Computed values

Within transition-state theory on rev-vdW-DF2//r2SCAN+rVV10 (no better than guessing on published processes), the initial uptake of dicarbonyl(cyclopentadienyl)cobalt after the inhibitor aniline (100 Pa; a full layer wherever it stays) on bare Ru(0001) versus methylated amorphous SiO2 (a model of SiOCH), with 2.8 Si-CH3 and 1.4 OH per nm² (precursor at 10 Pa) (remark: this method missed its lab check on sticking probabilities; first steps on ideal surfaces, not a film's selectivity; one patch of a glass that a learned potential made; the slab may have a lower form; this approach missed its lab check on selectivity; uptake on Ru(0001) may be too high; uptake on SiOCH is rough) is found to have a log10 of the uptake rate on Ru(0001) over that on SiOCH (150 °C) of 18.3, a log10 of the uptake rate on Ru(0001) over that on SiOCH (250 °C) of 15.6 and a log10 of the uptake rate on Ru(0001) over that on SiOCH (350 °C) of 13.8.